Calculated properties

Q: What does ωB97M-V without VV10//ωB97X-D3(BJ) give for gaseous GaBrI (name: bromoiodogallium) (remark: not checked against measurements)?
A: The mean static electronic polarizability is 13.9 Å³.

Q: What does DD-PBE0 on HSE06 geometries give for the In–O complex (In_Si–O_i) in diamond cubic Si (charge 0, spin 1/2, about Cs symmetry, nucleus: Si with 4 Si at 2.35 to 2.36 Å, 7.47 Å from the atom with the most spin) (remark: the isotropic part lacks core polarization)?
A: The isotropic ²⁹Si hyperfine coupling a is -22.2 MHz and the axial ²⁹Si hyperfine coupling b (A∥ = a + 2b) is -3.52 MHz.

Q: What does optB88-vdW//rev-vdW-DF2 give for splitting of chemisorbed SiHN(CH3)2 into adsorbed SiN(CH3)2 and a hydrogen adatom on Si-terminated Mo3Si(110) (remark: the same calculation in rev-vdW-DF2 missed its lab check; the top lies below the separated reactants or products)?
A: The activation barrier from the adsorbed reactant is 0.35 eV.

Q: What does rev-vdW-DF2 give for Mo((CH3)3CN)2(N(CH3)2)2 adsorbed on Si-terminated tetragonal MoSi2(112)?
A: The zero-point energy change on adsorption is 0.11 eV, the net Bader charge on the adsorbate is -0.96 e, the work function change on adsorption (one adsorbate per 1.65 nm²) is -1.13 eV and the highest harmonic wavenumber of the adsorbate is 3057 cm-1.

Task: estimate the transition-state theory on optB88-vdW//r2SCAN+rVV10 result for the reaction Hf(MeCp)2Me(OMe) → C14H19HfO* + H* (by C-H scission; Hf(MeCp)2Me(OMe) = methoxo(methyl)bis(methylcyclopentadienyl)hafnium) at a full inhibitor layer of acetic acid (bound by AcOH → C2H3O2* + ½ H2; 7.4 per nm²), less one molecule per cell, on clean W(110) (lateral cell area 1.48 nm², under 10 Pa of gas) (remark: not checked against measurements; an unconfirmed saddle; with estimated vibrations).
Answer: Arrhenius activation energy of the reaction from the adsorbed state (250 °C) 2.28 eV, log10 of the rate constant of the reaction from the adsorbed state in s⁻¹ (250 °C) -11.3 and log10 of the reaction probability per collision (250 °C) -24.0

Task: estimate the rev-vdW-DF2 result for Ru(CO) adsorbed on Ru(0001) precovered with 11.8 O per nm² (1.02 nm² cell).
Answer: shortest bond from adsorbate Ru to surface Ru 2.43 Å, Ru-C bond length within the adsorbate 1.86 Å and C-O bond length within the adsorbate 1.15 Å

Task: estimate the ωB97M-V/SMD//B3LYP-D4 result for the aqueous oxidation of the Si-Si bond of Si(SiH3)2(OH)-SiH3 (a cluster model of silicon) by peracetic acid with HF (3 further explicit waters, etchant at 1 mol/L, its parts already together, multistep oxidation) (remark: this method missed its lab check).
Answer: Gibbs energy barrier at 25 °C (largest rise from the reactants or any minimum reached first) 87.9 kJ/mol and log10 of the Eyring rate per bond in s⁻¹ (25 °C, 1 mol/L of preassociated etchant) -2.6

Q: What does r2SCAN give for a-InGaZnO4 with interstitial H (-1 charge state, H–Zn bond lengths 1.59 Å and 1.75 Å, shortest H···O distance 2.48 Å) (remark: a learned potential made the glass; this method's wavenumbers just missed their lab check)?
A: The highest harmonic wavenumber of H is 1818 cm-1 and the Bader charge of H is -0.41 e.

Task: estimate the PBEsol result for the band of the antisymmetric C-H stretch of CH3 bonded to O (4 modes per cell) at the reacting site after the step O-H* + SiPh(OMe)3 → O-SiPh(OMe)2* + MeOH on hydroxylated α-cristobalite SiO2(101) (single silanols, 4.9 OH/nm²) (1.6 nm² surface cell) (remark: such values missed their lab check in r2SCAN+rVV10; the product may have lower forms).
Answer: harmonic wavenumber (intensity-weighted mean) 3033 cm-1

Task: estimate the PBEsol result for wurtzite ZnO with Mg on 8.33% of the cation sites (stress-free, one quasi-random Zn44Mg4O48 cell, uniform polarization reversal through the layered hexagonal structure).
Answer: spontaneous polarization (half the charge switched along c) 85.0 μC/cm²

Q: What does r2SCAN give for As substituting for Si at the coincidence interface of tetragonal WSi2(110) with N-terminated TiN(111) (substituting on the most compressed Si site, one solute atom per 0.71 nm², matched at 4:9 surface cells, rotated by 0.2°, TiN strained by 1.2% and 0.4%) (remark: not checked against measurements; an idealized interface, with no sites tried inside the TiN; the solute relaxes over 1 Å off that site)?
A: The segregation energy from a substitutional site in bulk WSi2 (negative if bound) is 0.98 eV.

Task: estimate the scalar-relativistic CCSD(T) result for an isolated pair of neutral P and Ti atoms (lowest electronic state found, classical scattering by the repulsive part of the potential, by centre-of-mass energy) (remark: not checked against measurements; less sure, as one determinant describes the pair poorly).
Answer: momentum-transfer cross section (at 100 eV) 3.18 Å², momentum-transfer cross section (at 300 eV) 1.89 Å², momentum-transfer cross section (at 1000 eV) 0.850 Å² and momentum-transfer cross section (at 3000 eV) 0.376 Å²